Simulation summary

Formula	System	Theory	Remark	Binding energy (positive if bound) relative to interstitial H 6.5 Å into the amorphous Al2O3 (Fermi level at the VBM of monolayer MoS2) [eV]
O-centered Al₂O dangling bond near the monolayer MoS2–amorphous Al2O3 interface after H addition	1.2 Å into the amorphous Al2O3 from interface 1	r2SCAN+rVV10	one site in one model; includes a wider rearrangement of the stack; a lower structure may be missing; not checked against measurements	1.44